Calculated properties

compound	system	theory	remark	stable charge with the Fermi level at the VBM of β-Ga2O3 [e]	stable charge with the Fermi level at the CBM of β-Ga2O3 [e]
oxygen vacancy near the a-Al2O3/β-Ga2O3(-201) interface	1.1 Å into the amorphous Al2O3 from interface 1	TASK	one site in one model; shallow levels aren't counted; a lower structure may be missing	2	0.00